[DFT-PBEsol] monoclinic CaP₃O₈F in P2₁: energy of the relaxed 5d state of Ce³⁺ = 4.18 eV
[DFT-HSE06] orthorhombic Bi₂BeBa₂ in Ibam: calculated Eg (direct) = 0.91 eV
[VASP (PBEsol with hybrid band edges)] SnS with K impurities at 10^18.8 cm⁻³, grown at 300 °C under conditions corresponding to 0.7 on a scale from anion-poor (0) to anion-rich (1): log₁₀ of the valence-band hole concentration in cm⁻³ = 18.80, acceptor level measured from the valence-band edge = 0.00140 eV, base-10 logarithm of the compensating charge per cubic centimeter = 12.54, base-10 logarithm of the equilibrium solubility in cm⁻³ = 19.15, dopant chemical potential relative to saturation = -0.0832 eV
[our DFT code (r2SCAN)] Ge:Ga (N_Ga = 10^19.63 cm⁻³, T_growth = 600 °C): log₁₀ of the valence-band hole concentration in cm⁻³ = 19.63, dopant chemical potential relative to saturation = -0.624 eV
[RPBE] orthorhombic Rh₉Sc₃Ba₂(001) surface in Immm: RPBE-calculated nitrogen adsorption energy ΔE_N* = 0.10 eV
[DFT-HSE06] monoclinic Ga₂HgSeS₃ in P2: calculated Eg (direct) = 2.27 eV
[DFT-r2SCAN] tetragonal Al₈HgAs₉ in I4̄m2: volume per atom = 23.4 Å³ per atom
[DFT-PBE] AuCu3-type Sn₃Th(221) surface: surface energy = 0.69 J/m2
[VASP (PBE+U)] Pd(100)|NiO|MgO at +1.2% strain: work function = 3.21 eV, ordering energy = 63.9 meV, work per unit area to separate the interface into two free surfaces = 0.783 J/m2
[embedded-cluster CASCI(3,5) on r2SCAN orbitals] Cs2SiF6:Mn⁴⁺ at 7 GPa: ²E energy = 1.793 eV, Stokes shift of the quartet T2 excited state = 0.359 eV, hν_em = 1.793 eV
[r2SCAN+rVV10] rhombohedral PdZnF₆ in R3̄: net magnetic moment μ = 0.00 μ_B/atom
[DFT-HSE06] triclinic PtPb₆I₁₄ in P1̄: calculated band gap = 2.24 eV
[DFT-PBE] CsCl-type YTl in Pm-3m: density = 8.86 g/cm³, energy relative to competing phases = -19 meV atom⁻¹, crystal binding energy relative to isolated atoms = 3.48 eV/atom, density of states at the Fermi level = 0.80 per eV per atom
[r2SCAN, against HSE06's band edges] orthorhombic AlMg₂Li₂P₃ in Imm2, Hᵢ: donor CTL below the CB minimum = 0.80 eV, acceptor ionization energy ΔEA from the valence band edge = 1.39 eV, depth of the defect's deepest level from the nearer band edge = 0.80 eV
[DFT-HSE06] brannerite-type MgV2O6 in C2/m: calculated Eg (direct) = 4.15 eV
[DFT-r2SCAN] C: diamond with 1 Si added and 2 C removed, structure 92341e: E_rel (start = 0) = -5.22 eV
[DFT-r2SCAN] TbScH4 in P4/mmm: density = 5.52 g/cm³, density of states at the Fermi level = 0.226 per eV per atom
[DFT-PBEsol] rhombohedral BaTa₂O₁₁As₂ in R3̄c, V_O⁰: change in total cell magnetization due to one vacancy = 0.00 μ_B
[DFT-r2SCAN] orthorhombic AlCu₄La in Cmmm: net magnetic moment μ = 0.00 μ_B/atom
[r2SCAN+rVV10] rhombohedral Sn₂SrAs₂ in R3̄m: lowest E_f (antisite pair) = 1.17 eV
[DFT-r2SCAN] Na4GeO4 in P-1: density = 3.14 g/cm³, energy relative to competing phases = -123 meV atom⁻¹, crystal binding energy relative to isolated atoms = 4.05 eV/atom
[r2SCAN+rVV10] tetragonal InAu₄CsS₄(201) surface in P4₂/nmc: surface energy = 0.48 J/m2
[r2SCAN+rVV10] cubic scandium fluoride (ScF₃) in Pm3̄m: net magnetic moment μ = 0.00 μ_B/atom
[VASP (PBEsol with hybrid band edges)] GaP with Zn impurities at 10^19.85 cm⁻³, grown at 1000 °C under conditions corresponding to 0.72 on a scale from anion-poor (0) to anion-rich (1): log₁₀ of the valence-band hole concentration in cm⁻³ = 19.48, acceptor level measured from the valence-band edge = 0.0451 eV, dopant chemical potential relative to saturation = 0.109 eV